compound & case & theory & remark & change in adsorption energy from the clean surface (positive if weaker) [eV] \\
\hline
HCO adsorbate on molybdenum (321) with ethylbenzene preadsorbed at an areal density of 1.2 nm⁻² & 1.67 nm² cell, PhEt: ethylbenzene & RPBE//rev-vdW-DF2 & the same calculation in rev-vdW-DF2 missed its lab check on clean surfaces; the clean surface's cell may differ in width & 0.00 \\
SiH$_{3}$CH$_{3}$(ads) on C54-TiSi$_{2}$(111) (Si-term., 5.9 I/nm² preadsorbed) & 1.36 nm² cell & RPBE//rev-vdW-DF2 & the same calculation in rev-vdW-DF2 missed its lab check on clean surfaces; the layer has a lower arrangement that the search missed; it binds differently on the clean surface & 0.15 \\
SiH$_{2}$I* on N(CH$_{3}$)$_{2}$-precovered Si-terminated t-WSi$_{2}$(112) (4.0 N(CH$_{3}$)$_{2}$ per nm²) & 1.24 nm² cell & optB88-vdW//rev-vdW-DF2 & the same calculation in rev-vdW-DF2 missed its lab check on clean surfaces; an adsorbed state may be short-lived & 0.48 \\
NH$_{3}$ on Cp-precovered Ir(111) (1.9 Cp/nm²) & 1.61 nm² cell & r2SCAN+rVV10//rev-vdW-DF2 & the same calculation in rev-vdW-DF2 missed its lab check on clean surfaces; the layer has a lower arrangement that the search missed; the clean surface's cell may differ in width & 0.35 \\
N$_{2}$H$_{4}$ coadsorbed with EtCp on Rh(211) (EtCp preadsorbed at 1.7 nm⁻²) & 1.78 nm² cell & r2SCAN+rVV10//rev-vdW-DF2 & the same calculation in rev-vdW-DF2 missed its lab check on clean surfaces; the slab's lower magnetic state isn't used; the clean surface's cell may differ in width & 0.34 \\
CH$_{3}$OH adsorbed at Ru(10$\bar{1}$5) with 2.4 nm⁻² of pre-adsorbed Me-amd & 1.69 nm² cell, Me-amd: N,N'-dimethylacetamidinate & r2SCAN+rVV10//rev-vdW-DF2 & the same calculation in rev-vdW-DF2 missed its lab check on clean surfaces; the clean surface's cell may differ in width & 0.36 \\
HCl adsorbate on RuSi(110) in the CsCl structure, terminated by both Ru and Si, carrying 7.2 preadsorbed Cl per nm² & 0.97 nm² cell & RPBE//rev-vdW-DF2 & the same calculation in rev-vdW-DF2 missed its lab check on clean surfaces; an adsorbed state may be short-lived; it binds differently on the clean surface & -0.03 \\
Cu(dmap)2 adsorbed on Al-terminated θ-CuAl2(001) precovered with 15.9 Al per nm² & 1.83 nm² cell, dmap: 1-dimethylamino-2-propoxide & r2SCAN+rVV10//rev-vdW-DF2 & the same calculation in rev-vdW-DF2 missed its lab check on clean surfaces; an adsorbed state may be short-lived; a bond is so stretched that an adsorbate may be little more than its pieces; the clean surface was searched harder than the layer; it binds differently on the clean surface & 0.62 \\
SiH$_{2}$I$_{2}$ adsorbed on Si-terminated IrSi(011) (axes b < a < c) with 8.9 Cl per nm² adsorbed beforehand & 1.57 nm² cell & r2SCAN+rVV10//rev-vdW-DF2 & the same calculation in rev-vdW-DF2 missed its lab check on clean surfaces; it may split as it lands; an adsorbed state may be short-lived; it binds differently on the clean surface & 0.42 \\
Ni/Si-terminated NiSi(111) precovered with 1.9 (EtCp) per nm², with SiH$_{3}$SiHSiH$_{3}$ adsorbed & 1.54 nm² cell & RPBE//rev-vdW-DF2 & the same calculation in rev-vdW-DF2 missed its lab check on clean surfaces; the clean surface's cell may differ in width & 0.16 \\
Co(iPr-dad)2 adsorbed on Co/Si-terminated CoSi(100) precovered with 5.1 Cl per nm² & 1.56 nm² cell, iPr-dad: 1,4-diisopropyl-1,4-diazabutadiene & RPBE//rev-vdW-DF2 & the same calculation in rev-vdW-DF2 missed its lab check on clean surfaces; it binds differently on the clean surface & -0.21 \\
TiBr4 adsorbed on Al-terminated Al3Ti(110) precovered with 17.1 Al per nm² & 1.4 nm² cell & optB88-vdW//rev-vdW-DF2 & the same calculation in rev-vdW-DF2 missed its lab check on clean surfaces; the program warned about an electronic state; it binds differently on the clean surface & 1.51 \\